Calculations on the gas-phase dissociative electron attachment e⁻ + WCp(CO)(NO) → WCp(CO) + NO⁻ with ωB97M-V//ωB97X-D3(BJ) (remark: not checked against measurements; the double hybrid and the other functionals disagree; a ground state's spin is unsure) yield a thermochemical reaction threshold ΔE(0 K) of 3.48 eV.

With optB88-vdW//r2SCAN+rVV10, we obtain for the reaction OH* + BuSH → SBu* + H2O (BuSH = butanethiol) on a-TiO2 with a surface OH coverage of 4.1 per nm² (cell footprint 1.46 nm²) (remark: not checked against measurements; one patch of a glass that a learned potential made) a reaction energy to the adsorbed products, relative to the separated reactants of -0.81 eV, a ΔE, separated reactants → separated products of -0.14 eV and a gaseous product desorption energy of 0.67 eV.

Calculations on the reaction 1/2 N2(g) → N(surface) on initially bare Mo(110), after adsorbing 1.2 N per nm² (0.84 nm² cell) with rev-vdW-DF2//r2SCAN+rVV10 (remark: r2SCAN+rVV10 missed its lab check) yield an average reaction energy from zero to this coverage of -1.70 eV.

Calculations on polar orthorhombic (Pca21) HfO2 with Al on 6.25% of the cation sites and compensating vacancies on 1.56% of the O sites ((111) film at +1% biaxial strain, one quasi-random Hf30Al2O63 cell, uniform polarization reversal with the polar and spacer layers swapping roles) with r²SCAN (remark: the same calculation in r2SCAN+rVV10 missed its lab check; real films switch at far lower fields) yield an intrinsic E_c from the steepest slope of the path (forward) of 10.5 MV/cm and an intrinsic coercive field for backward switching, from the steepest slope of the energy path of 5.4 MV/cm.